First-principles data

Compound	System	Method	Remark	Enthalpy relative to the separated reactants at 298 K [kJ mol⁻¹]
the reactant complex of the gas-phase reaction HN(CH3)2 + Si(OCH3)(OSiH3)3 → Si(OH)(OSiH3)3 + N(CH3)3	singlet; second reactant: a molecular model of a methoxy group; surface modeled: silica	PW6B95-D3(BJ)//ωB97X-D3(BJ)	not checked against measurements	-29.1
intermediate complex in the ligand exchange MoOCl<sub>3</sub> + BH<sub>3</sub> → MoH(O)Cl<sub>2</sub> + BH<sub>2</sub>Cl in the gas phase	doublet, with both the old and the new bonds	ωB97M-V//ωB97X-D3(BJ)	not checked against measurements	-98.2
the reactant complex of the gas-phase reaction Si(CH3)3(OCH3) + Si(OOH)(OSiH3)3 → Si(CH3)3(OOSi(OSiH3)3) + CH3OH	singlet; second reactant: a molecular model of a hydroperoxide; surface modeled: silica	PW6B95-D3(BJ)//ωB97X-D3(BJ)	not checked against measurements	-47.3
the reactant complex of the gas-phase reaction Si(CH3)3(OCH3) + B(OH)(OSiH3)2 → Si(CH3)3(OB(OSiH3)2) + CH3OH	singlet; second reactant: a molecular model of boron's hydroxyl; surface modeled: silica	PW6B95-D3(BJ)//ωB97X-D3(BJ)	not checked against measurements	-32.4
post-reactive complex for MoCl<sub>4</sub> + AlH(CH<sub>3</sub>)<sub>2</sub> → MoHCl<sub>3</sub> + Al(CH<sub>3</sub>)<sub>2</sub>Cl (ligand exchange, gas phase)	triplet	PW6B95-D3(BJ)//ωB97X-D3(BJ)	not checked against measurements	-144.5
pre-reactive complex for the protonolysis reaction MoO<sub>2</sub>Cl<sub>2</sub> + N<sub>2</sub>H<sub>4</sub> → MoO<sub>2</sub>(NH<sub>2</sub>NH)Cl + HCl in the gas phase	singlet	PW6B95-D3(BJ)//ωB97X-D3(BJ)	not checked against measurements	-78.6
reactant complex of the gas-phase reaction Si(CH3)3(N(CH3)2) + HOSiH2OSiH2OH → Si(CH3)3(OSiH2OSiH2OH) + HN(CH3)2	singlet; path: proton relay through the neighboring OH; second reactant: a molecular model of a pair of neighbouring silanols; surface modeled: silica	r2SCAN-D4//ωB97X-D3(BJ)	not checked against measurements	-53.1
the product complex of the gas-phase ligand exchange RuCl2(CO)3 + Si2H6 → RuHCl(CO)3 + SiH3SiH2Cl	singlet	PBE0-D3(BJ)//ωB97X-D3(BJ)	not checked against measurements	-99.5
product complex of the gas-phase silylation Hf(N(CH3)2)4 + SiH4 → Hf(N(CH3)2)3(SiH3) + HN(CH3)2	singlet	PW6B95-D3(BJ)//ωB97X-D3(BJ)	not checked against measurements	11.2
product complex of the gas-phase silylation Al(CH3CH(CH3)O)(CH3)2 + Si2H6 → Al(SiH3)(CH3)2 + SiH3OCH(CH3)2	singlet	r2SCAN-D4//ωB97X-D3(BJ)	not checked against measurements	-27.2
post-reactive complex for GaF<sub>3</sub> + AlI<sub>3</sub> → GaF<sub>2</sub>I + AlFI<sub>2</sub> (ligand exchange, gas phase)	singlet	ωB97M-V//ωB97X-D3(BJ)	not checked against measurements	-267.7
intermediate of the gas-phase ligand exchange Al(CH3CH(CH3)O)(CH3)2 + AlCl3 → Al(CH3CH(CH3)O)(CH3)Cl + Al(CH3)Cl2	singlet, with both the old and the new bonds	PW6B95-D3(BJ)//ωB97X-D3(BJ)	not checked against measurements	-122.0
post-reactive complex for Si(CH<sub>3</sub>)<sub>4</sub> + AlH<sub>3</sub> → SiH(CH<sub>3</sub>)<sub>3</sub> + AlH<sub>2</sub>(CH<sub>3</sub>) (ligand exchange, gas phase)	singlet	PBE0-D3(BJ)//ωB97X-D3(BJ)	not checked against measurements	-40.3
entrance-channel complex of the gas-phase MoBr<sub>4</sub> + Si<sub>2</sub>H<sub>6</sub> → Mo(SiH<sub>3</sub>)<sub>2</sub>Br<sub>4</sub> oxidative addition	triplet	PBE0-D3(BJ)//ωB97X-D3(BJ)	not checked against measurements	-15.4
pre-reaction complex of the gas-phase ligand exchange MoO<sub>2</sub>Br<sub>2</sub> + Al(CH<sub>3</sub>)<sub>2</sub>Cl → MoO<sub>2</sub>BrCl + Al(CH<sub>3</sub>)<sub>2</sub>Br	singlet	PW6B95-D3(BJ)//ωB97X-D3(BJ)	not checked against measurements	-80.6
the reactant complex of the gas-phase ligand exchange Ru(C2H5)Cp(CO)2 + AlH3 → RuH(C2H5)(CO)2 + AlH2Cp	singlet	PW6B95-D3(BJ)//ωB97X-D3(BJ)	not checked against measurements	-51.9
post-reactive complex for WF<sub>6</sub> + AlH<sub>3</sub> → WHF<sub>5</sub> + AlH<sub>2</sub>F (ligand exchange, gas phase)	singlet	ωB97M-V//ωB97X-D3(BJ)	not checked against measurements	-179.6
reactant-complex minimum on the gas-phase potential energy surface for HfCl<sub>4</sub> + Si(OH)(OSiH<sub>3</sub>)<sub>3</sub> → Hf(OH)Cl<sub>3</sub> + SiCl(OSiH<sub>3</sub>)<sub>3</sub>	singlet; second reactant: a molecular model of a lone silanol; surface modeled: silica	PW6B95-D3(BJ)//ωB97X-D3(BJ)	not checked against measurements	-93.6
the reactant complex of the gas-phase oxidative addition Co(CO)2(NO) + CH3CH2I → Co(C2H5)I(CO)2(NO)	singlet	PBE0-D3(BJ)//ωB97X-D3(BJ)	not checked against measurements; spin-contaminated	-71.2
reactant complex of the gas-phase reaction HfCpCl3 + Si(NH2)4 → Hf(NH2)Cl3 + Si(NH2)3(cyclo[CHCHCHCHCH])	singlet; second reactant: a molecular model of an amino group; surface modeled: silicon nitride	ωB97M-V//ωB97X-D3(BJ)	not checked against measurements	-73.3
pre-reaction complex of the gas-phase ligand exchange Al(CH<sub>3</sub>)<sub>2</sub>Cl + AlI<sub>3</sub> → Al(CH<sub>3</sub>)<sub>2</sub>I + AlClI<sub>2</sub>	singlet	r2SCAN-D4//ωB97X-D3(BJ)	not checked against measurements	-86.4
reactant complex of the gas-phase reaction Al(CH3CH(CH3)O)(CH3)2 + Si(OH)(OSiH3)3 → Al(CH3)2(OH) + Si(OSiH3)3(OCH(CH3)2)	singlet; second reactant: a molecular model of a lone silanol; surface modeled: silica	PBE0-D3(BJ)//ωB97X-D3(BJ)	not checked against measurements	-93.5
the reactant complex of the gas-phase reaction HN(CH3)2 + Si(O)(OSiH3)2 → Si(OH)(OSiH3)2(N(CH3)2)	singlet; second reactant: a molecular model of a silanone, which is an Si=O; surface modeled: silica	PW6B95-D3(BJ)//ωB97X-D3(BJ)	not checked against measurements	-163.7
product complex of the gas-phase ligand exchange Ru(acac)2(CO)2 + Si2H6 → RuH(acac)(CO)2 + CH3C(O)CHC(CH3)OSiH2SiH3	singlet; acac: acetylacetonate	PW6B95-D3(BJ)//ωB97X-D3(BJ)	not checked against measurements	-30.0